First-principles data

LAK on r2SCAN geometries run on amorphous InGaZnO_x (In/Ga/Zn molar ratio 1/4/1), Ga atom (neighbours O at 1.78, 1.86 and 1.89 Å; H at 1.53 Å; nearest metal Zn at 3.21 Å; 1.53 Å from the defect) at an O vacancy holding one H (charge -1; as H on metal; the missing O was bonded to 3 Ga; nearest metals Ga at 1.6 Å, Ga at 1.7 Å, Ga at 2.1 Å, Ga at 3.4 Å and Ga at 3.5 Å) (remark: such values missed their lab check; a learned potential made the glass; metals trap two of the electrons, and in HSE06 such forms are almost never as stable as charge +1) finished: quadrupole coupling C_Q of ⁷¹Ga = -28.1 MHz, field-gradient asymmetry η = 0.68
r²SCAN run on amorphous InGaZnO_x (In/Ga/Zn molar ratio 1/2/1), Ga atom (bonded to 5 O; 2.96 Å from the defect) at an O vacancy holding two H (charge 0; as two H on metals; the missing O was bonded to 2 In, 1 Ga and 1 Zn; nearest metals Zn at 2.1 Å, In at 2.2 Å, Ga at 2.3 Å, In at 2.4 Å and In at 3.3 Å) (remark: such values missed their lab check; a learned potential made the glass; the sign means little, as η is near 1) finished: quadrupole coupling C_Q of ⁷¹Ga = 14.1 MHz, field-gradient asymmetry η = 0.95
r²SCAN run on amorphous ternary oxide containing gallium and zinc in a mole ratio of 5 to 1, Ga atom (bonded to 5 O at 1.79 to 2.08 Å), quenched structure 4, no defects (remark: such values missed their lab check; a learned potential made the glass) finished: quadrupole coupling C_Q of ⁷¹Ga = -11.6 MHz, field-gradient asymmetry η = 0.75
r²SCAN run on amorphous ternary oxide containing indium and gallium in a mole ratio of 1 to 5, Ga atom (bonded to 5 O; 2.84 Å from the defect) at an O vacancy (charge +2; the missing O was bonded to 3 Ga; nearest metals Ga at 2.0 Å, Ga at 2.0 Å, Ga at 2.3 Å, Ga at 2.8 Å and Ga at 3.0 Å) (remark: such values missed their lab check; a learned potential made the glass) finished: quadrupole coupling C_Q of ⁷¹Ga = 27.0 MHz, field-gradient asymmetry η = 0.69
r²SCAN run on amorphous Ga-Zn oxide (Ga:Zn = 2:1), Ga atom (bonded to 4 O at 1.81 to 1.96 Å) (the higher in coupling of 2 such), defect-free, quenched sample 4 (remark: such values missed their lab check; a learned potential made the glass) finished: quadrupole coupling C_Q of ⁷¹Ga = 25.5 MHz, field-gradient asymmetry η = 0.37
LAK on r2SCAN geometries run on amorphous InGaZnO_x (In/Ga/Zn molar ratio 2/3/1), Ga atom (with a share of the trapped electrons; neighbours O at 1.90, 1.97, 1.97 and 2.00 Å; nearest metal Ga at 2.91 Å; 1.83 Å from the defect) at an O vacancy (charge 0; the missing O was bonded to 1 In and 2 Ga; nearest metals In at 1.6 Å, Ga at 1.8 Å, Ga at 2.1 Å, In at 2.9 Å and In at 3.6 Å) (remark: such values missed their lab check; a learned potential made the glass) finished: quadrupole coupling C_Q of ⁷¹Ga = 23.1 MHz, field-gradient asymmetry η = 0.18
HSE06 on r2SCAN geometries run on amorphous Ga2O3, Ga atom (bonded to 5 O at 1.88 to 2.02 Å), defect-free, quenched sample 5 (remark: such values missed their lab check; a learned potential made the glass) finished: quadrupole coupling C_Q of ⁷¹Ga = 10.2 MHz
r²SCAN run on amorphous InGaZnO_x (In/Ga/Zn molar ratio 1/3/2), Ga atom (neighbours O at 1.86, 1.88 and 1.92 Å; H at 1.57 Å; nearest metal Zn at 2.85 Å; 1.57 Å from the defect) at an O vacancy holding two H (charge 0; as two H on metals; the missing O was bonded to 2 Ga and 2 Zn; nearest metals Zn at 1.9 Å, Ga at 2.0 Å, Ga at 2.1 Å, Zn at 2.4 Å and Zn at 3.4 Å) (remark: such values missed their lab check; a learned potential made the glass) finished: quadrupole coupling C_Q of ⁷¹Ga = 22.6 MHz, field-gradient asymmetry η = 0.87
LAK on r2SCAN geometries run on amorphous In-Ga-Zn oxide (In:Ga:Zn = 3:2:1), Ga atom (bonded to 5 O; 2.93 Å from the defect) at interstitial H (charge +1; as a hydroxyl; nearest metals Ga at 2.5 Å, In at 2.6 Å, Ga at 2.6 Å, In at 2.7 Å and In at 2.8 Å) (remark: such values missed their lab check; a learned potential made the glass) finished: quadrupole coupling C_Q of ⁷¹Ga = 19.3 MHz
LAK on r2SCAN geometries run on amorphous-phase InGaZnO₄, Ga atom (bonded to 5 O; 3.01 Å from the defect) at an O vacancy with one H 2.3 Å away (charge -1; as H on metal; the missing O was bonded to 1 In and 2 Ga; the metals nearest to the vacant site are Ga at 1.5 Å, Zn at 1.6 Å, Zn at 2.3 Å, Ga at 2.5 Å and Ga at 3.0 Å) (remark: such values missed their lab check; a learned potential made the glass; metals trap two of the electrons, and in HSE06 such forms are almost never as stable as charge +1) finished: quadrupole coupling C_Q of ⁷¹Ga = 14.0 MHz
HSE06 on r2SCAN geometries run on amorphous ternary oxide containing gallium and zinc in a mole ratio of 1 to 5, Ga atom (bonded to 4 O at 1.82 to 1.89 Å) (the lower in coupling of 2 such), quenched structure 7, no defects (remark: such values missed their lab check; a learned potential made the glass) finished: quadrupole coupling C_Q of ⁷¹Ga = 12.2 MHz
r²SCAN run on amorphous ternary oxide containing indium and gallium in a mole ratio of 1 to 2, Ga atom (bonded to 4 O at 1.80 to 1.91 Å) (the 3rd highest in coupling of 3 such), quenched structure 7, no defects (remark: such values missed their lab check; a learned potential made the glass; the sign means little, as η is near 1) finished: quadrupole coupling C_Q of ⁷¹Ga = -19.0 MHz, field-gradient asymmetry η = 0.93
r²SCAN run on amorphous ternary oxide containing gallium and zinc in a mole ratio of 1 to 1, Ga atom (bonded to 4 O at 1.81 to 1.87 Å), quenched structure 5, no defects (remark: such values missed their lab check; a learned potential made the glass) finished: quadrupole coupling C_Q of ⁷¹Ga = 15.8 MHz, field-gradient asymmetry η = 0.49
r²SCAN run on amorphous ternary oxide containing indium and gallium in a mole ratio of 1 to 1, Ga atom (bonded to 4 O at 1.81 to 1.88 Å) (the lower in coupling of 2 such), quenched structure 7, no defects (remark: such values missed their lab check; a learned potential made the glass) finished: quadrupole coupling C_Q of ⁷¹Ga = 15.5 MHz, field-gradient asymmetry η = 0.74
r²SCAN run on amorphous ternary oxide containing indium and gallium in a mole ratio of 3 to 1, Ga atom (bonded to 5 O at 1.87 to 2.02 Å), quenched structure 6, no defects (remark: such values missed their lab check; a learned potential made the glass) finished: quadrupole coupling C_Q of ⁷¹Ga = -14.2 MHz, field-gradient asymmetry η = 0.71
HSE06 on r2SCAN geometries run on amorphous In-Ga oxide (In:Ga = 2:1), Ga atom (bonded to 4 O; 2.79 Å from the defect) at an O vacancy (charge +2; the missing O was bonded to 1 In and 2 Ga; nearest metals Ga at 2.1 Å, In at 2.2 Å, Ga at 2.6 Å, Ga at 2.8 Å and In at 3.6 Å) (remark: such values missed their lab check; a learned potential made the glass; includes a lasting rearrangement of the glass; the sign means little, as η is near 1) finished: quadrupole coupling C_Q of ⁷¹Ga = 21.3 MHz